Crystal  Space group  System  Theory  Remark  Result
Y2O3 in non-crystalline form  -  one H2O molecule, at the minimum-energy site of one simulation cell, centre 2.41 Å from the closest atom of the guest-free glass, closest contact H···O = 1.55 Å  rev-vdW-DF2 on r2SCAN+rVV10 geometries  not checked against measurements; a learned potential made the glass; for the intact gas, which may also react with the glass  ΔE_sol (free gas → dissolved state, negative if exothermic) -0.91 eV
phosphosilicate glass with one P to eight Si (modelled as Si32P4O74)  -  one H2 molecule, at one cell's lowest site, centred 3.02 Å from the nearest atom of the undisturbed glass, closest contact H to O 2.79 Å  PBE0-D3(BJ) on r2SCAN+rVV10 geometries  not checked against measurements; the glass is a bond-switching model  ΔE_sol (free gas → dissolved state, negative if exothermic) -0.16 eV
PtAl2  Fm-3m  N trapped at a vacancy of Pt, N next to 4 Al, including the vacancy's formation, N taken from N2 gas, removed Pt referred to the pure element  DFT (r2SCAN)  not checked against measurements  solution energy without ZPE correction 2.35 eV; dissolution energy including zero-point vibrational energy 2.35 eV
CuAl2  I4/mcm, #140  Mg-on-Al substitution  optB86b-vdW on r2SCAN geometries  not checked against measurements  dissolution energy of Mg with elemental bulk Mg and Al as reference states 0.15 eV